amorphous SiO2 with 4.1 OH per nm², reaction O-H* + Ru(EtCp)2 → O-Ru(EtCp)* + EtCpH (Ru(EtCp)2 = bis(ethylcyclopentadienyl)ruthenium) at a full inhibitor layer of CF3COOH (bound by CF3COOH + OH* → C2O2F3* + H2O; 3.4 per nm²), 1.45 nm² cell; HSE06-D3(BJ)//r²SCAN+rVV10 (remark: not checked against measurements; a higher saddle may lie on the way; crowded by its periodic images; from a constrained structure, not a true saddle; one patch of a glass that a learned potential made; the slab has a lower form); surface reaction barrier starting from the adsorbed state 4.05 eV